Simulation summary

* Mg2Au4AgAl [R-3m], (11-20) surface, 11.4 Å film: SG4 work function 4.33 eV
* cubic copper(I) tetracyanoborate (CuBC4N4) [P-43m, No. 215], substitutional Zn on the C site, 1 in 16: B1WC calculated widest gap near the Fermi level 2.608 eV, calculated gap between filled and empty levels 2.608 eV, net spin moment of the cell 2 μB, largest spin moment on one atom 1.025 μB
* hexagonal Pd3Ni [P63/mmc, No. 194]: PET-OMat-S (machine-learned potential) volume 14.3 Å³/atom
* tetragonal Cs2ReFBr5 [I4mm, No. 107], (100) facet, 7.5 Å film: PBEsol (remark: not the ground state) electron affinity 4.42 eV
* LaAu10Ag2 [P-1], Mg substituting for Ag, 1 in 4: PBEsol density of states within about 0.4 eV of the Fermi level 0.312 states/eV per atom
* hexagonal CaIrSn [P-62m, No. 189], (10-10) facet, 6.2 Å film: MS0 density of states within about 0.2 eV of the Fermi level 0.298 states/eV per atom
* tetragonal Ag4TeO5 [I4/m, No. 87], (001) facet, 5.9 Å film: r2SCAN mean distance to the nearest neighbour 2.061 Å, distance between the film's outermost nuclei 4.179 Å, shortest distance between two atoms 1.905 Å
* TiNi3Si4 [Pmc21], neutral Ni vacancy (8-fold site), 32-atom cell, from the pure elements: MACE-MPA-0 (machine-learned potential) defect formation energy 1.85 eV
* Hg2Zn5Te7 [I-4m2], neutral Te interstitial, 28-atom cell, from the pure elements: r2SCAN defect formation energy 1.45 eV
* TaWMo2C4 [P3m1], P substituting for C (next to 3 Ta and 3 W), 1 in 16: r2SCAN substitution energy 0.57 eV
* tetragonal ordered Cd0.25Hg0.75Te [I-42m, No. 121]: r2SCAN+D4 (remark: doubtful: it includes the strain energy of another functional's geometry) energy of formation -0.26 eV/atom
* hexagonal BaMg2 [P63/mmc, No. 194]: HSE06 calculated band gap 0.00 eV